{"compound": "NiAgAl2", "space_group": "P4/mmm", "system": "(110) surface, 8.2 Å film", "method": "TM", "work function [eV]": 4.68}